Relaxed structures from a DFT study of these cases:
- bis(diethylamino)silane adsorbed on a full inhibitor layer of butanethiol (bound by BuSH → C4H9S* + ½ H2; 5.7 per nm²) on bare Ru(0001)
- the reaction SiH2(NEt2)2 → C8H21N2Si* + H* (by C-H scission; SiH2(NEt2)2 = bis(diethylamino)silane) at a full inhibitor layer of butanethiol (bound by BuSH → C4H9S* + ½ H2; 5.7 per nm²) on bare Ru(0001)
- the reaction SiH2(NEt2)2 → SiH(NEt2)2* + H* (SiH2(NEt2)2 = bis(diethylamino)silane) at a full inhibitor layer of butanethiol (bound by BuSH → C4H9S* + ½ H2; 5.7 per nm²) on bare Ru(0001)
- the reaction [C4H9S]* + SiH2(NEt2)2 → NEt2* + [C4H9S]SiH2(NEt2) (SiH2(NEt2)2 = bis(diethylamino)silane) at a full inhibitor layer of butanethiol (bound by BuSH → C4H9S* + ½ H2; 5.7 per nm²) on bare Ru(0001)
- bis(diethylamino)silane adsorbed on a full inhibitor layer of butanethiol (bound by BuSH → C4H9S* + ½ H2; 5.7 per nm²), less one molecule per cell, on bare Ru(0001)
- the reaction SiH2(NEt2)2 → SiH(NEt2)2* + H* (SiH2(NEt2)2 = bis(diethylamino)silane) at a full inhibitor layer of butanethiol (bound by BuSH → C4H9S* + ½ H2; 5.7 per nm²), less one molecule per cell, on bare Ru(0001)
- the reaction SiH2(NEt2)2 → C8H21N2Si* + H* (by C-H scission; SiH2(NEt2)2 = bis(diethylamino)silane) at a full inhibitor layer of butanethiol (bound by BuSH → C4H9S* + ½ H2; 5.7 per nm²), less one molecule per cell, on bare Ru(0001)
- the reaction [C4H9S]* + SiH2(NEt2)2 → NEt2* + [C4H9S]SiH2(NEt2) (SiH2(NEt2)2 = bis(diethylamino)silane) at a full inhibitor layer of butanethiol (bound by BuSH → C4H9S* + ½ H2; 5.7 per nm²), less one molecule per cell, on bare Ru(0001)

They can include metastable forms and reference structures, such as a clean host or a free molecule. Learned potentials proposed many of the starting structures, and made any amorphous part.

A slab (C40H94N2Ru100S8Si), relaxed in r2SCAN+rVV10 with the first 50 atoms held:
245
Lattice="13.485 0 0 -6.7425 11.6784 0 0 0 32.5" pbc="T T F"
Ru 0 1.557 6
Ru 2.697 1.557 6
Ru 5.394 1.557 6
Ru 8.091 1.557 6
Ru 10.788 1.557 6
Ru -1.349 3.893 6
Ru 1.348 3.893 6
Ru 4.045 3.893 6
Ru 6.742 3.893 6
Ru 9.439 3.893 6
Ru -2.697 6.229 6
Ru 0 6.229 6
Ru 2.697 6.229 6
Ru 5.394 6.229 6
Ru 8.091 6.229 6
Ru -4.046 8.564 6
Ru -1.349 8.564 6
Ru 1.348 8.564 6
Ru 4.045 8.564 6
Ru 6.742 8.564 6
Ru -5.394 10.9 6
Ru -2.697 10.9 6
Ru 0 10.9 6
Ru 2.697 10.9 6
Ru 5.394 10.9 6
Ru 1.348 0.779 8.126
Ru 4.045 0.779 8.126
Ru 6.742 0.779 8.126
Ru 9.439 0.779 8.126
Ru 12.136 0.779 8.126
Ru 0 3.114 8.126
Ru 2.697 3.114 8.126
Ru 5.394 3.114 8.126
Ru 8.091 3.114 8.126
Ru 10.788 3.114 8.126
Ru -1.349 5.45 8.126
Ru 1.348 5.45 8.126
Ru 4.045 5.45 8.126
Ru 6.742 5.45 8.126
Ru 9.439 5.45 8.126
Ru -2.697 7.786 8.126
Ru 0 7.786 8.126
Ru 2.697 7.786 8.126
Ru 5.394 7.786 8.126
Ru 8.091 7.786 8.126
Ru -4.046 10.121 8.126
Ru -1.349 10.121 8.126
Ru 1.348 10.121 8.126
Ru 4.045 10.121 8.126
Ru 6.742 10.121 8.126
Ru 5.388 1.555 10.247
Ru 8.099 1.553 10.203
Ru 10.799 1.554 10.238
Ru -1.349 3.893 10.245
Ru 6.729 3.897 10.244
Ru 9.447 3.894 10.234
Ru -2.703 6.235 10.22
Ru -0.002 6.22 10.216
Ru 2.69 6.224 10.249
Ru 5.395 6.243 10.238
Ru 8.082 6.244 10.245
Ru -4.053 8.576 10.237
Ru -1.336 8.558 10.218
Ru 1.349 8.56 10.232
Ru 4.059 8.568 10.229
Ru 0.009 10.906 10.239
Ru 2.706 10.892 10.239
Ru 0.013 1.544 10.295
Ru 2.678 1.547 10.294
Ru 1.353 3.877 10.253
Ru 4.036 3.886 10.258
Ru 6.744 8.564 10.253
Ru -5.401 10.902 10.304
Ru -2.702 10.904 10.271
Ru 5.408 10.902 10.282
Ru 4.094 0.772 12.335
Ru 6.782 0.788 12.28
Ru 9.412 0.777 12.263
Ru 12.1 0.784 12.35
Ru 2.697 3.145 12.34
Ru 5.401 3.112 12.311
Ru 10.774 3.132 12.3
Ru -0.025 3.18 12.327
Ru 8.081 3.157 12.267
Ru 4.042 5.44 12.304
Ru 6.752 5.445 12.31
Ru 9.454 5.441 12.289
Ru -1.353 5.463 12.277
Ru 1.342 5.474 12.284
Ru -2.68 7.78 12.259
Ru 0.011 7.811 12.277
Ru 2.687 7.756 12.294
Ru -4.028 10.134 12.331
Ru -1.334 10.102 12.288
Ru 1.342 10.109 12.309
Ru 4.042 10.111 12.335
Ru 1.369 0.765 12.431
Ru 5.384 7.762 12.351
Ru 8.149 7.786 12.367
Ru 6.751 10.172 12.467
H 6.766 8.554 13.339
S 3.983 8.457 14.028
S 10.556 1.571 14.054
S 8.014 4.637 14.087
S -3.863 8.35 14.111
S 0.123 9.227 14.115
S 5.586 1.272 14.157
S 3.674 4.2 14.238
S -0.379 4.723 14.196
H 0.034 2.194 14.656
N 1.329 0.603 14.77
Si 6.737 11.024 14.771
H -3.749 11.031 14.864
H 12.339 0.237 15.049
H 3.325 1.064 14.99
H 1.698 2.621 14.967
C 0.907 1.924 15.248
H 1.577 7.665 15.158
C 2.65 0.279 15.332
H 8.666 0.885 15.347
H -2.519 4.568 15.308
H -3.118 6.45 15.327
H 1.673 4.631 15.534
H 6.176 7.219 15.501
C 0.659 8.137 15.51
H 0.099 11.438 15.528
C 9.733 0.869 15.575
C -1.508 4.299 15.617
H -0.097 7.352 15.574
H 3.315 11.5 15.585
C 5.877 0.243 15.688
H 7.826 2.873 15.671
H -1.481 3.215 15.704
H 6.413 3.938 15.703
C 7.507 3.914 15.711
C 2.733 4.798 15.728
C -3.594 7.372 15.657
H -1.625 11.138 15.674
H 2.887 5.874 15.81
H 4.92 6.062 15.821
C 4.288 8.141 15.816
H 8.889 7.135 16.004
C 5.291 7.043 16.124
H 4.691 9.093 16.151
H 3.311 7.974 16.271
H -4.865 9.658 16.313
N 6.637 10.258 16.41
H -1.735 8.048 16.504
C 0.532 2.107 16.703
H 3.172 2.965 16.716
C -2.801 8.092 16.734
H 7.54 8.374 16.704
H -3.051 9.155 16.745
H 1.633 9.631 16.708
H 9.746 2.638 16.788
H 0.301 3.155 16.825
H 7.873 5.718 16.783
C 0.831 8.887 16.812
C 2.75 0.164 16.856
H -0.36 1.541 16.948
C 10.072 1.598 16.854
C 3.232 4.033 16.942
H 9.193 4.593 16.857
C 8.101 4.658 16.887
C -1.063 4.987 16.901
H 0.03 5.023 16.942
H -1.371 6.032 16.878
C 7.738 9.428 16.908
H 5.055 11.473 16.864
C 5.862 1.045 16.975
H 11.155 1.635 16.978
H 4.961 1.659 17.038
H 6.695 1.75 16.973
H -0.08 9.447 17.038
H 4.299 4.24 17.093
H -3.279 11.065 17.125
H 3.099 1.084 17.318
H -4.942 11.592 17.304
H 1.302 1.869 17.426
C 5.798 10.912 17.421
C 5.71 7.079 17.598
H 6.579 6.44 17.722
H 1.988 7.306 17.69
H 6.056 8.082 17.8
H 8.361 1.043 18.021
C 1.138 7.937 17.964
H 2.884 11.528 18.019
H 6.37 11.665 17.984
C 9.444 0.928 18.071
H -1.356 3.235 18.112
H 1.414 4.063 18.08
H -2.824 6.437 18.114
H 0.301 7.243 18.088
C -3.083 7.494 18.111
H 4.262 9.468 18.072
C 5.972 0.141 18.204
C 7.576 4.139 18.223
H 6.479 4.156 18.208
C -1.596 4.298 18.16
C 2.461 4.312 18.23
H 10.796 4.345 18.162
H -1.554 11.057 18.165
H 0.174 11.272 18.161
H 7.853 3.087 18.326
H -4.159 7.516 18.288
C -5.407 9.588 18.401
H 2.482 5.377 18.463
H -4.334 9.624 18.546
C 5.045 10.102 18.485
H 3.779 7.268 18.598
H 4.48 5.65 18.67
C 4.712 6.711 18.679
H -5.797 10.507 18.83
H 7.692 8.762 19.002
H -1.272 8.103 19.136
H 5.687 9.483 19.104
H 2.871 2.435 19.228
C -2.352 8.201 19.243
H 2.295 9.309 19.186
H 4.568 10.82 19.155
C 1.425 8.654 19.277
H -2.571 9.271 19.264
C 9.959 1.476 19.395
C 2.986 3.507 19.41
C 8.083 4.913 19.435
H 7.763 5.957 19.406
C 5.878 0.895 19.523
H 11.045 1.37 19.469
H 9.731 2.539 19.501
H 0.029 4.746 19.528
C -1.055 4.86 19.469
H 9.174 4.911 19.485
H 4.923 1.414 19.611
H 6.669 1.645 19.611
H 4.049 3.695 19.585
H -1.278 5.92 19.586
H 0.579 9.276 19.579
H 5.135 6.941 19.661
H 1.625 7.945 20.084
H 9.511 0.953 20.243
H -2.63 7.79 20.217
H 2.45 3.745 20.331
H -1.49 4.335 20.323
H 5.971 0.216 20.373
H 7.707 4.476 20.363

A slab (C40H94N2Ru100S8Si), relaxed in r2SCAN+rVV10 with the first 50 atoms held:
245
Lattice="13.485 0 0 -6.7425 11.6784 0 0 0 32.5" pbc="T T F"
Ru 0 1.557 6
Ru 2.697 1.557 6
Ru 5.394 1.557 6
Ru 8.091 1.557 6
Ru 10.788 1.557 6
Ru -1.349 3.893 6
Ru 1.348 3.893 6
Ru 4.045 3.893 6
Ru 6.742 3.893 6
Ru 9.439 3.893 6
Ru -2.697 6.229 6
Ru 0 6.229 6
Ru 2.697 6.229 6
Ru 5.394 6.229 6
Ru 8.091 6.229 6
Ru -4.046 8.564 6
Ru -1.349 8.564 6
Ru 1.348 8.564 6
Ru 4.045 8.564 6
Ru 6.742 8.564 6
Ru -5.394 10.9 6
Ru -2.697 10.9 6
Ru 0 10.9 6
Ru 2.697 10.9 6
Ru 5.394 10.9 6
Ru 1.348 0.779 8.126
Ru 4.045 0.779 8.126
Ru 6.742 0.779 8.126
Ru 9.439 0.779 8.126
Ru 12.136 0.779 8.126
Ru 0 3.114 8.126
Ru 2.697 3.114 8.126
Ru 5.394 3.114 8.126
Ru 8.091 3.114 8.126
Ru 10.788 3.114 8.126
Ru -1.349 5.45 8.126
Ru 1.348 5.45 8.126
Ru 4.045 5.45 8.126
Ru 6.742 5.45 8.126
Ru 9.439 5.45 8.126
Ru -2.697 7.786 8.126
Ru 0 7.786 8.126
Ru 2.697 7.786 8.126
Ru 5.394 7.786 8.126
Ru 8.091 7.786 8.126
Ru -4.046 10.121 8.126
Ru -1.349 10.121 8.126
Ru 1.348 10.121 8.126
Ru 4.045 10.121 8.126
Ru 6.742 10.121 8.126
Ru 5.394 1.555 10.247
Ru 8.11 1.556 10.238
Ru -2.71 6.233 10.226
Ru -0.002 6.225 10.218
Ru 2.688 6.223 10.242
Ru 5.388 6.241 10.245
Ru 8.077 6.235 10.242
Ru 6.74 8.543 10.232
Ru -4.049 8.574 10.23
Ru -1.334 8.559 10.226
Ru 1.345 8.556 10.23
Ru 4.059 8.576 10.229
Ru 0.009 10.914 10.24
Ru 2.71 10.898 10.247
Ru 0.014 1.569 10.277
Ru 2.694 1.558 10.265
Ru 10.793 1.562 10.255
Ru -1.359 3.889 10.254
Ru 1.346 3.879 10.257
Ru 4.037 3.893 10.263
Ru 6.736 3.897 10.263
Ru 9.447 3.889 10.254
Ru -5.386 10.907 10.256
Ru -2.698 10.904 10.257
Ru 5.396 10.902 10.252
Ru 4.083 0.773 12.323
Ru 6.763 0.79 12.295
Ru 9.451 0.784 12.31
Ru 2.685 3.146 12.333
Ru 5.393 3.115 12.315
Ru -0.054 3.193 12.35
Ru 8.07 3.162 12.325
Ru 4.023 5.45 12.323
Ru -1.362 5.471 12.269
Ru 1.345 5.485 12.283
Ru 6.763 5.452 12.312
Ru 9.441 5.455 12.288
Ru -2.676 7.775 12.273
Ru 0.018 7.813 12.293
Ru 2.711 7.784 12.271
Ru -4.027 10.135 12.314
Ru -1.321 10.099 12.297
Ru 1.355 10.121 12.301
Ru 4.039 10.141 12.334
Ru 6.768 10.149 12.315
Ru 1.414 0.784 12.368
Ru 12.178 0.788 12.359
Ru 10.755 3.095 12.356
Ru 5.384 7.759 12.365
Ru 8.147 7.785 12.35
H 6.777 8.605 13.296
S 3.921 8.539 14.044
H 12.343 0.937 14.099
S 5.489 1.322 14.13
S -3.9 8.358 14.104
S 0 9.277 14.102
S 7.85 4.672 14.202
S -0.505 4.762 14.23
S 10.084 1.723 14.3
S 3.484 4.234 14.275
Si 6.578 11.338 14.301
H 0.684 2.65 14.519
N 1.288 0.666 14.652
H -4.128 10.744 14.955
H 3.301 0.668 15.068
H 7.843 2.001 15.239
H -2.708 4.869 15.224
C 1.039 1.967 15.285
C 2.438 0.066 15.353
H 5.759 4.629 15.406
H 2.29 7.531 15.443
H 0.431 7.394 15.55
C 8.786 1.599 15.6
H 2.009 2.343 15.601
H 1.448 4.305 15.577
C -1.757 4.473 15.582
H -3.319 6.622 15.645
H -1.243 7.902 15.573
H 6.363 8.622 15.564
H -1.754 11.138 15.553
C 5.655 0.315 15.689
H 8.67 0.513 15.696
H -1.877 3.397 15.656
C 6.783 4.417 15.717
C 2.441 4.705 15.746
C 3.163 8.127 15.684
C -0.218 8.265 15.65
H 7.812 9.537 15.737
H -0.063 11.625 15.683
H 2.338 5.786 15.774
H 8.501 7.164 15.845
C -3.954 7.501 15.752
H 6.848 3.353 15.932
N 6.112 10.709 15.868
H 4.214 11.551 15.933
H -0.944 1.683 16.075
H 4.388 6.445 16.101
H 2.823 9.081 16.084
C 6.801 9.45 16.143
C 0.044 1.981 16.426
C 4.143 7.399 16.576
H 5.072 7.95 16.603
C 4.849 10.92 16.562
H 4.326 9.97 16.656
H -0.035 2.997 16.803
H 3.431 3.148 16.849
H 6.866 6.265 16.804
H -2.545 8.78 16.781
H 0.985 9.606 16.829
C 2.332 0.028 16.874
C 5.336 1.103 16.942
H 4.319 1.485 16.881
H 10.367 2.056 16.949
C 9.285 2.199 16.901
H 9.126 3.281 16.896
C -1.29 5.09 16.892
C 7.212 5.233 16.923
H -1.463 6.168 16.869
C -3.549 8.373 16.924
C 0.035 9.064 16.914
H 5.977 1.986 17
C 3.077 4.167 17.019
H -0.205 4.979 16.984
H 8.305 5.271 16.983
H -4.21 9.232 16.977
H -0.732 9.83 16.999
H 0.314 1.332 17.25
H 3.973 4.746 17.236
H -5.338 11.249 17.201
H 2.386 1.022 17.318
H -3.577 11.132 17.272
C 6.882 9.06 17.609
H 7.352 8.083 17.698
H 11.815 0.928 17.954
H -1.876 3.384 18.05
H 2.723 6.604 17.97
C 3.652 7.173 18.003
C 4.942 11.528 17.972
H 8.817 0.487 18.1
C 8.666 1.573 18.145
H 7.587 1.72 18.127
C -1.961 4.472 18.117
H 10.45 4.685 18.092
H 0.833 7.468 18.118
H 5.9 8.983 18.065
H -1.855 11.049 18.141
C 5.497 0.276 18.214
H 1.448 3.339 18.158
C 2.142 4.18 18.233
H 5.583 4.544 18.16
C 6.668 4.652 18.229
H 1.519 5.078 18.212
C -3.617 7.618 18.249
H -0.896 7.657 18.237
C 0.038 8.219 18.184
H 7.462 9.767 18.202
H 7.058 3.639 18.346
H -2.832 6.863 18.277
H 8.93 7.063 18.302
H 2.807 9.154 18.317
H -0.213 11.609 18.292
H 4.381 6.536 18.512
H 5.769 11.112 18.544
H 4.023 11.318 18.522
C 3.425 8.423 18.841
H 4.357 8.919 19.111
H 6.661 6.498 19.383
H -2.596 9.136 19.412
H 1.063 9.691 19.424
C 5.102 1.024 19.476
H 4.031 1.239 19.473
H 10.294 1.937 19.537
C 9.221 2.119 19.453
H 9.064 3.199 19.525
H -0.324 4.629 19.529
C -1.373 4.919 19.451
C 7.018 5.467 19.467
C -3.501 8.529 19.463
C 0.192 9.035 19.463
H -4.35 9.213 19.525
H 5.634 1.976 19.561
H 3.546 3.254 19.604
C 2.872 4.11 19.569
H 8.099 5.505 19.626
H -1.423 6.002 19.585
H -0.677 9.669 19.637
H 3.472 5.005 19.742
H 2.913 8.169 19.771
H 8.733 1.655 20.313
H -1.909 4.459 20.284
H 0.304 8.384 20.333
H 5.319 0.438 20.372
H 2.169 4.015 20.399
H 6.568 5.031 20.362
H -3.464 7.955 20.392

A slab (C32H72Ru100S8), relaxed in r2SCAN+rVV10 with the first 50 atoms held:
212
Lattice="13.485 0 0 -6.7425 11.6784 0 0 0 27.5" pbc="T T F"
Ru 0 1.557 6
Ru 2.697 1.557 6
Ru 5.394 1.557 6
Ru 8.091 1.557 6
Ru 10.788 1.557 6
Ru -1.349 3.893 6
Ru 1.348 3.893 6
Ru 4.045 3.893 6
Ru 6.742 3.893 6
Ru 9.439 3.893 6
Ru -2.697 6.229 6
Ru 0 6.229 6
Ru 2.697 6.229 6
Ru 5.394 6.229 6
Ru 8.091 6.229 6
Ru -4.046 8.564 6
Ru -1.349 8.564 6
Ru 1.348 8.564 6
Ru 4.045 8.564 6
Ru 6.742 8.564 6
Ru -5.394 10.9 6
Ru -2.697 10.9 6
Ru 0 10.9 6
Ru 2.697 10.9 6
Ru 5.394 10.9 6
Ru 1.348 0.779 8.126
Ru 4.045 0.779 8.126
Ru 6.742 0.779 8.126
Ru 9.439 0.779 8.126
Ru 12.136 0.779 8.126
Ru 0 3.114 8.126
Ru 2.697 3.114 8.126
Ru 5.394 3.114 8.126
Ru 8.091 3.114 8.126
Ru 10.788 3.114 8.126
Ru -1.349 5.45 8.126
Ru 1.348 5.45 8.126
Ru 4.045 5.45 8.126
Ru 6.742 5.45 8.126
Ru 9.439 5.45 8.126
Ru -2.697 7.786 8.126
Ru 0 7.786 8.126
Ru 2.697 7.786 8.126
Ru 5.394 7.786 8.126
Ru 8.091 7.786 8.126
Ru -4.046 10.121 8.126
Ru -1.349 10.121 8.126
Ru 1.348 10.121 8.126
Ru 4.045 10.121 8.126
Ru 6.742 10.121 8.126
Ru 8.101 1.549 10.223
Ru 5.389 1.556 10.24
Ru 10.794 1.558 10.232
Ru 9.451 3.889 10.249
Ru -2.699 6.236 10.245
Ru -0.005 6.226 10.24
Ru 5.4 6.239 10.235
Ru 8.083 6.237 10.25
Ru -4.046 8.568 10.236
Ru -1.344 8.551 10.244
Ru 4.052 8.566 10.234
Ru 6.739 8.565 10.242
Ru 0.008 10.905 10.243
Ru 2.707 10.906 10.24
Ru 0.01 1.547 10.258
Ru 2.679 1.557 10.254
Ru -1.353 3.888 10.256
Ru 1.356 3.886 10.254
Ru 4.044 3.889 10.253
Ru 6.731 3.899 10.25
Ru 2.692 6.232 10.262
Ru 1.353 8.557 10.255
Ru -5.387 10.906 10.267
Ru -2.704 10.897 10.267
Ru 5.399 10.904 10.263
Ru 1.346 0.78 12.311
Ru 4.023 0.763 12.319
Ru 6.79 0.77 12.297
Ru 9.446 0.775 12.302
Ru 0.02 3.137 12.325
Ru 5.405 3.087 12.325
Ru 10.786 3.114 12.33
Ru 8.091 3.154 12.286
Ru -1.354 5.449 12.322
Ru 4.048 5.431 12.303
Ru 6.754 5.448 12.326
Ru 9.461 5.428 12.306
Ru 1.345 5.467 12.312
Ru -2.693 7.773 12.308
Ru 0.007 7.822 12.327
Ru 2.696 7.766 12.325
Ru 5.429 7.771 12.32
Ru 8.082 7.802 12.312
Ru -1.346 10.113 12.298
Ru 1.34 10.125 12.317
Ru 4.054 10.123 12.319
Ru -4.059 10.158 12.348
Ru 6.758 10.158 12.29
Ru 12.183 0.749 12.358
Ru 2.696 3.135 12.355
S 5.424 1.368 14.025
S -4.039 8.453 14.047
S 4.08 8.552 14.01
S 10.762 1.5 14.059
S -0.129 4.65 14.098
S 8.002 4.622 14.115
S 0.084 9.321 14.119
S 3.68 4.221 14.243
H 6.484 9.033 15.312
H 2.379 5.949 15.373
H 8.936 0.918 15.493
H 2.992 0.574 15.624
C 10.018 0.843 15.629
H 6.359 3.726 15.586
H -1.76 3.755 15.564
H -3.566 6.73 15.596
H 1.628 8.242 15.564
H 3.54 11.461 15.616
H 7.899 2.846 15.718
C 7.442 3.838 15.7
C 2.798 4.987 15.676
C -4.078 7.687 15.724
C 5.111 0.872 15.775
C -0.74 4.096 15.75
C 0.625 8.634 15.751
C 4.438 8.633 15.82
H -1.421 11.477 15.801
H 3.464 2.232 15.901
H 1.976 4.312 15.926
H 6.189 7.43 15.94
H 8.356 7.49 15.936
H -0.041 7.792 15.948
H -0.127 3.228 16.009
C 5.923 8.483 16.08
C 3.689 1.202 16.192
H 4.047 9.594 16.162
H 3.86 7.836 16.294
H 5.852 1.401 16.385
H 4.626 5.733 16.523
H -1.303 6.016 16.536
H -2.401 8.768 16.515
H 1.196 10.526 16.608
H 10.193 2.6 16.848
C 3.78 5.104 16.829
C -0.67 5.166 16.822
C -3.44 8.547 16.791
H -3.958 9.512 16.85
H 7.226 10.832 16.778
C 10.5 1.548 16.877
H 11.595 1.544 16.909
C 7.817 4.646 16.924
H 8.896 4.844 16.923
H 0.353 5.55 16.896
H 7.323 5.625 16.889
C 0.597 9.648 16.879
H 4.208 4.116 17.044
H -0.428 10.005 17.025
H 5.522 11.001 17.168
H 1.303 1.14 17.537
C 6.319 8.998 17.464
C 6.449 10.515 17.48
C 3.462 1.046 17.692
H 7.274 8.554 17.757
H 2.066 2.684 17.911
H 2.682 6.632 17.876
H -3.205 11.667 17.973
H 8.847 0.919 18.09
C 9.942 0.89 18.134
C 2.107 1.609 18.107
C 3.148 5.665 18.097
H -2.945 6.894 18.069
C -3.481 7.846 18.146
H 2.17 8.803 18.083
H 3.471 11.505 18.135
H 4.257 1.568 18.241
H 7.91 2.94 18.227
H 6.353 3.743 18.217
C 7.433 3.926 18.214
H -2.183 4.424 18.167
C -1.104 4.615 18.181
H 5.586 8.669 18.211
C 1.105 9.042 18.187
H -0.629 3.64 18.338
H 2.331 5.005 18.413
H 8.969 7.58 18.388
H 0.595 8.087 18.357
H 6.707 10.894 18.472
H 4.991 6.452 18.915
H -1.858 8.961 19.041
H 1.902 1.455 19.169
C 4.157 5.817 19.227
H -1.179 6.53 19.214
C -0.749 5.535 19.342
C -2.894 8.693 19.263
H 1.455 10.883 19.283
C 10.432 1.548 19.415
H 0.334 5.657 19.422
H -3.456 9.623 19.383
C 0.901 9.951 19.393
H 11.523 1.517 19.473
H 10.129 2.598 19.456
C 7.832 4.706 19.459
H 4.572 4.847 19.512
H 8.911 4.882 19.481
H 7.34 5.682 19.483
H -0.153 10.209 19.517
H 3.709 6.265 20.117
H -2.905 8.169 20.221
H 10.033 1.051 20.301
H -1.112 5.136 20.292
H 1.238 9.47 20.314
H 7.56 4.172 20.371
